First-principles data

HSE run on tetragonal SnIn2AgAu2 (space group P-4m2, no. 115), biaxially strained by -2.25% in the (001) plane, cell otherwise fixed finished: density of states within about 0.2 eV of the Fermi energy = 0.275 states/eV per atom, avg. in-plane stress (+ = tension) = -4.247 GPa
r²SCAN run on ZrMo2C (space group Cmmm), on the lattice of ZrTa2C finished: density of states within about 0.2 eV of the Fermi energy = 0.874 states/eV per atom, mean Fermi speed = 3.123 10⁵ m/s, direction-averaged ωp = 4.294 eV, directionally averaged resistivity–mean free path product = 10.30 10⁻¹⁶ Ω m²
GGA-PBEsol run on La3Te2S (space group P-3m1) finished: density of states within about 0.2 eV of the Fermi energy = 0.677 states/eV per atom, G_Hill = 29.62 GPa, VRH-averaged elastic modulus E = 77.71 GPa, elastic modulus C11 = 106.6 GPa, elastic modulus C12 = 36.82 GPa, elastic modulus C13 = 61.37 GPa
N12-SX run on orthorhombic MoV (space group Cmmm, no. 65) finished: density of states within about 0.2 eV of the Fermi energy = 0.670 states/eV per atom, mean Fermi speed = 6.809 10⁵ m/s